Calculated properties

compound & theory & remark & result \\
\hline
rhombohedral CuAlO$_2$(01$\bar{1}$2)/SrZn$_2$P$_2$(0001) heterojunction & r2SCAN+rVV10 with HSE06 band edges & - & valence offset (film less substrate) -1.37 eV; conduction offset (film less substrate) 0.68 eV \\
ZnSnP$_2$(101)/CdSnP$_2$(101) heterojunction, fit 3 & DFT-HSE06 & not checked against measurements & valence offset (film less substrate) 0.06 eV; conduction offset (film less substrate) 0.58 eV \\
LiB$_3$O$_5$(100)/Na$_2$S$_5$(011) heterojunction & r2SCAN+rVV10 with HSE06 band edges & - & valence offset (film less substrate) -4.45 eV; conduction offset (film less substrate) 1.19 eV \\
BeTe(110)/CsICl$_2$(11$\bar{2}$0) heterojunction & r2SCAN+rVV10 with HSE06 band edges & - & valence offset (film less substrate) 1.99 eV; conduction offset (film less substrate) 1.17 eV \\
F-43m CuI(110) on Fddd SrN6(011) & r2SCAN+rVV10 with HSE06 band edges & - & valence offset (film less substrate) 2.10 eV; conduction offset (film less substrate) -0.26 eV \\
AlAs(110)/SiGe(110) heterojunction & DFT-HSE06 & not checked against measurements & valence offset (film less substrate) -0.89 eV; conduction offset (film less substrate) 0.06 eV \\
La$_2$Si$_2$O$_7$(001)/CaSnF$_6$(01$\bar{1}$2) heterojunction & r2SCAN+rVV10 with HSE06 band edges & - & valence offset (film less substrate) 3.58 eV; conduction offset (film less substrate) 2.56 eV \\
P4/ncc Sr3SiO5(101) on P63mc InN(0001)A & r2SCAN+rVV10 with HSE06 band edges & - & valence offset (film less substrate) -0.63 eV; conduction offset (film less substrate) 4.30 eV \\
I-42d AgGaTe2(110) on I-42d ZnSnSb2(110) & r2SCAN+rVV10 & not checked against measurements & valence offset (film less substrate) -0.45 eV; conduction offset (film less substrate) 0.11 eV \\
InSbS$_3$(001)/BaSiO$_3$(001) heterojunction & r2SCAN+rVV10 with HSE06 band edges & - & valence offset (film less substrate) 1.25 eV; conduction offset (film less substrate) -3.06 eV \\
Cu$_3$VS$_4$(100)/K$_3$OI(100) heterojunction & r2SCAN+rVV10 with HSE06 band edges & - & valence offset (film less substrate) -0.72 eV; conduction offset (film less substrate) -1.08 eV \\
Bi$_2$Se$_3$O$_{10}$(100)/GdAlO$_3$(001) heterojunction & r2SCAN+rVV10 with HSE06 band edges & 4f levels left out & valence offset (film less substrate) -0.57 eV \\
AlAs(110)/InGaP$_2$(112) [zincblende (110)] heterojunction, fit 4 & DFT-HSE06 & this method missed its lab check & valence offset (film less substrate) -0.13 eV; conduction offset (film less substrate) 0.05 eV \\
CuGaSe$_2$(110)/ZrSe$_3$(001) heterojunction & r2SCAN+rVV10 with HSE06 band edges & - & valence offset (film less substrate) 0.03 eV; conduction offset (film less substrate) 0.45 eV \\
orthorhombic SrZrO$_3$(010)/SrS(100) heterojunction & r2SCAN+rVV10 with HSE06 band edges & - & valence offset (film less substrate) -2.07 eV; conduction offset (film less substrate) -0.18 eV \\
CdO(100)/RbSmO$_2$(10$\bar{1}$4) heterojunction & r2SCAN+rVV10 with HSE06 band edges & 4f levels left out & valence offset (film less substrate) 0.38 eV; conduction offset (film less substrate) -3.62 eV \\